First-principles data

| crystal | symmetry | system | theory | remark | result |
|---|---|---|---|---|---|
| orthorhombic Ba2Mn2FeCoP4 | #21 | - | r2SCAN | doubtful: the cells may be in different spin or electronic states, so their differences needn't come from the stated change | electronic DOS in a window of about ±0.4 eV centered on the Fermi energy 0.769 states/eV per atom; highest zone-center phonon frequency of the computed cell 430.7 cm-1; energy relative to the composition-weighted average of BaMnCoP2 and BaMnFeP2 in their I-4m2 forms 94.25 meV atom⁻¹ |
| orthorhombic Ga4AlP2N2Sb | #44 | - | r2SCAN+SOC | - | electronic DOS in a window of about ±0.4 eV centered on the Fermi energy 0.086 states/eV per atom |
| tetragonal Sc2Au2CuAg | #139 | - | optB86b-vdW | - | electronic DOS in a window of about ±0.4 eV centered on the Fermi energy 0.377 states/eV per atom |
| tetragonal ordered CaCdSi0.25Ge0.75 | #107 | - | HSE06 | doubtful | electronic DOS in a window of about ±0.4 eV centered on the Fermi energy 0.145 states/eV per atom |
| 1T-NbTe2 | - | - | LDA (VWN) | - | electronic DOS in a window of about ±0.4 eV centered on the Fermi energy 0.623 states/eV per atom |
| tetragonal ordered Mg2.5Cd0.5Zn2Sn | #139 | +2.4% biaxial strain in the (001) plane, other dimensions held | LDA | - | electronic DOS in a window of about ±0.4 eV centered on the Fermi energy 0.355 states/eV per atom |
| Ti2Ni5Pd | C222 | - | LDA | - | electronic DOS in a window of about ±0.4 eV centered on the Fermi energy 0.896 states/eV per atom; energy relative to the composition-weighted average of TiPd3 and TiNi3 in their I4/mmm forms 27.13 meV atom⁻¹ |
| trigonal Ta2Nb3HfC6 | #156 | on the lattice of Ta2Nb3VC6 | SCAN | - | electronic DOS in a window of about ±0.4 eV centered on the Fermi energy 0.296 states/eV per atom |
| orthorhombic La2CuAuZn4SnGe | #38 | - | WC | - | electronic DOS in a window of about ±0.4 eV centered on the Fermi energy 0.405 states/eV per atom |
| trigonal Ca3YAl8 | #156 | - | PBEsol | - | electronic DOS in a window of about ±0.4 eV centered on the Fermi energy 0.523 states/eV per atom |
| orthorhombic SrAuSi3 | #42 | - | HSE12+SOC | - | electronic DOS in a window of about ±0.4 eV centered on the Fermi energy 0.178 states/eV per atom |
| CoNi5Al2 | I4/mmm | - | r2SCAN+rVV10 | - | electronic DOS in a window of about ±0.4 eV centered on the Fermi energy 0.670 states/eV per atom; spin polarization near EF -59.38 %; highest spin moment of any atom 1.679 μ_B; energy relative to the composition-weighted average of Ni3Al and Co3Al in their Pm-3m forms 18.56 meV atom⁻¹ |
| trigonal ordered WZrS3.5Se0.5 | #156 | - | HSE06+D3(BJ) | - | electronic DOS in a window of about ±0.4 eV centered on the Fermi energy 0.201 states/eV per atom |
| orthorhombic Nb11Os | #71 | at 3 GPa | PBEsol | - | electronic DOS in a window of about ±0.4 eV centered on the Fermi energy 1.059 states/eV per atom |
| FeCu2Pt | P4/mmm | - | HSE06 | - | electronic DOS in a window of about ±0.4 eV centered on the Fermi energy 0.309 states/eV per atom; spin polarization near EF -44.61 %; highest spin moment of any atom 3.588 μ_B |
| trigonal Sn2GeSi9 | #156 | - | OFR2 | - | electronic DOS in a window of about ±0.4 eV centered on the Fermi energy 0.112 states/eV per atom |
| SnPbGeSi | I212121 | - | vdW-DF-C09 | - | electronic DOS in a window of about ±0.4 eV centered on the Fermi energy 0.136 states/eV per atom |
| orthorhombic La3ZnCd | #63 | - | WC | - | electronic DOS in a window of about ±0.4 eV centered on the Fermi energy 1.165 states/eV per atom; energy relative to the composition-weighted average of La3Zn2 and La3Cd2 in their I4/mmm forms 18.50 meV atom⁻¹ |
| orthorhombic V6Mo3Al2Zn | #71 | - | HISS | - | electronic DOS in a window of about ±0.4 eV centered on the Fermi energy 0.599 states/eV per atom; highest zone-center phonon frequency of the computed cell 387.7 cm-1 |
| monoclinic MoZr2N | #12 | - | PBEsol | - | electronic DOS in a window of about ±0.4 eV centered on the Fermi energy 0.728 states/eV per atom |
| In2Al5N4As3 | Cm | - | r2SCAN+SOC | - | electronic DOS in a window of about ±0.4 eV centered on the Fermi energy 0.072 states/eV per atom |
| cubic Hf3Sn | #223 | - | optB88-vdW | - | electronic DOS in a window of about ±0.4 eV centered on the Fermi energy 1.131 states/eV per atom |
| monoclinic ordered SrPdAuSi0.5Ge1.5 | #5 | - | PBEsol | - | electronic DOS in a window of about ±0.4 eV centered on the Fermi energy 0.446 states/eV per atom; shear modulus (VRH average) 34.87 GPa; VRH-averaged elastic modulus E 92.48 GPa; highest zone-center phonon frequency of the computed cell 301.9 cm-1; energy relative to the composition-weighted average of SrPdAuSi2 and SrPdAuGe2 in their I-4m2 forms -2.709 meV atom⁻¹; VRH Poisson's ratio 0.326 |
| orthorhombic Ga2AlBi3 | #25 | - | WC | - | electronic DOS in a window of about ±0.4 eV centered on the Fermi energy 0.103 states/eV per atom |